* LiCa$_{2}$NpO$_{6}$ in R3, rhombohedral: DFT-r2SCAN Np–O nearest-neighbor distance 2.01 Å, Li–O nearest-neighbor distance 2.13 Å, Ca–O nearest-neighbor distance 2.32 Å
* CH$_{2}$CoO$_{3}$ in R-3, rhombohedral: r²SCAN+U+rVV10 elastic tensor component C$_{11}$ 40.1 GPa, elastic tensor component C$_{12}$ 9.7 GPa, elastic tensor component C$_{13}$ 16.7 GPa, elastic tensor component C$_{33}$ 44.8 GPa, elastic tensor component C$_{44}$ 20.5 GPa, elastic tensor component C$_{14}$ 1.0 GPa
* ScCoAl$_{3}$ in Pnma, orthorhombic: DFT-r2SCAN mean atoms-in-molecules (AIM) basin volume for Sc 12.6 Å³, mean atoms-in-molecules (AIM) basin volume for Co 30.3 Å³, mean atoms-in-molecules (AIM) basin volume for Al 12.6 Å³
* YPtSn$_{4}$ in Cmcm, orthorhombic: DFT-r2SCAN intensity reflection coefficient at 450 nm 63 %, intensity reflection coefficient at 550 nm 63 %, intensity reflection coefficient at 633 nm 65 %, intensity reflection coefficient at 650 nm 65 %
* BaAgAmSe$_{3}$ in Cmcm, orthorhombic: r²SCAN+rVV10 Am atomic magnetic moment μ(Am) 6.04 μ_B
* Zr$_{2}$NbSn in P4/mmm, tetragonal: DFT-r2SCAN D(E$_{F}$) 0.73 per eV per atom
* MgOs$_{2}$O$_{6}$ in P4$_{2}$/mnm, tetragonal, 189Os nuclear gamma resonance (NGR) spectrum: DFT-r2SCAN Os Mössbauer isomer shift with respect to the ¹⁸⁹Ir source -0.05 mm/s
* C$_{22}$H$_{26}$CdN$_{8}$O$_{6}$ in P-1, triclinic: r²SCAN+rVV10 elastic tensor component C$_{44}$ 8.1 GPa, elastic tensor component C$_{55}$ 10.0 GPa, elastic tensor component C$_{66}$ 3.7 GPa, elastic tensor component C$_{14}$ -4.0 GPa, elastic tensor component C$_{15}$ 1.0 GPa, elastic tensor component C$_{16}$ -1.4 GPa
* PtAu$_{2}$ in I4/mmm, tetragonal: DFT-r2SCAN lightness in the CIE L*a*b* color space 82, colour parameter a* 2, CIE 1976 b* coordinate 5, chroma C* 5
* V2FePt2 in C2/m: DFT-r2SCAN width of the photon-energy range with hyperbolic dispersion 0.00 eV, average imaginary part of the interband relative permittivity (800–2500 nm) 49
* Ta$_{3}$Cr$_{2}$Ru in P4/mmm, tetragonal: DFT-r2SCAN interband part of Im ε(ω) at a photon energy of 0.5 eV 42, interband part of Im ε(ω) at a photon energy of 0.75 eV 26, interband part of Im ε(ω) at a photon energy of 1 eV 19, interband part of Im ε(ω) at a photon energy of 1.25 eV 27, interband part of Im ε(ω) at a photon energy of 1.5 eV 28, interband part of Im ε(ω) at a photon energy of 2 eV 29
* Cs$_{2}$AuHCl$_{6}$ in I4/mmm, tetragonal: r²SCAN+rVV10 convex hull distance ΔE$_{hull}$ 0.0 meV atom⁻¹, cohesive energy E$_{c}$ 2.92 eV per atom, D$_{calc}$ 4.09 g/cm^3, ΔH$_{f}$ (incl. SOC) -1.365 eV per atom
* FeIr in Pm-3m: DFT-r2SCAN B$_{0}$ 256 GPa
* Mg$_{4}$Sc$_{3}$Si$_{8}$O$_{24}$ in P2, monoclinic: DFT-r2SCAN maximum ρλ over the transport axes 624 ×10⁻¹⁶ Ω m², current spin polarisation P -75 %
* Nb5Ru6Zn in Cmmm: DFT-r2SCAN Nb 4d partial density of states at the Fermi level per eV per Nb atom 1.02, Ru 4d partial density of states at the Fermi level per eV per Ru atom 0.74, Zn 3d partial density of states at the Fermi level per eV per Zn atom 0.006
* Sr$_{2}$RhSi$_{3}$ in Fmmm, orthorhombic: DFT-r2SCAN shear modulus G 39.6 GPa, Young's modulus of elasticity 99.6 GPa, Poisson's ratio ν 0.26, D$_{calc}$ 4.35 g/cm^3, B 65.4 GPa, universal anisotropic index 0.38
* ScMnGa in Imma, orthorhombic: DFT-r2SCAN mean Bader charge on scandium atoms 1.42 e, mean Bader charge on manganese atoms -0.37 e, mean Bader charge on gallium atoms -1.05 e
* K3ReH6 in Fm-3m: DFT-r2SCAN valence-band separation E$_{v1}$ − E$_{v2}$ within the VBM spin channel 0.67 eV
* RhPd$_{5}$Pt$_{4}$ in C2/m, monoclinic: DFT-r2SCAN D(E$_{F}$) 1.36 per eV per atom
* Ti$_{3}$Ir$_{3}$Al$_{2}$ in R3m, rhombohedral: DFT-r2SCAN convex hull distance ΔE$_{hull}$ 19 meV atom⁻¹, cohesive energy E$_{c}$ 6.29 eV per atom, D$_{calc}$ 11.03 g/cm^3, ΔH$_{f}$ (incl. SOC) -0.949 eV per atom
* NH$_{4}$Eu(SO$_{4}$)$_{2}$ in P2$_{1}$/c, monoclinic: r²SCAN+rVV10 shifted to the HSE06 gap E$_{onset}$ (direct absorption, α = 1/μm) 2.84 eV, calculated onset energy in excess of the band gap E$_{g}$ 0.02 eV, E$_{onset}$ (direct absorption, α = 10/μm) 2.92 eV, α at 589 nm (direct transitions only) 0.00 per μm, η$_{max}$ of an ideal 0.5 μm thick solar cell (direct transitions only) 6.4 %
* Rb$_{3}$NaU$_{3}$Se$_{8}$ in C2/m, monoclinic: r²SCAN+rVV10 V$_{zz}$ at the Na nucleus 0.25 ×10²¹ V/m², η$_{Q}$(Na) 0.21, magnitude of C$_{Q}$(Na) 0.635 MHz, highest-frequency Na NQR line 0.320 MHz
* Ba$_{6}$PdPt in P-31c, trigonal: DFT-r2SCAN magnetic moment per atom 0.1 Bohr magnetons per atom
* Ac$_{3}$AlS$_{6}$ in Cmc2$_{1}$, orthorhombic: r²SCAN+rVV10 convex hull distance ΔE$_{hull}$ 23 meV atom⁻¹, cohesive energy E$_{c}$ 5.62 eV per atom, D$_{calc}$ 5.30 g/cm^3, ΔH$_{f}$ (incl. SOC) -2.247 eV per atom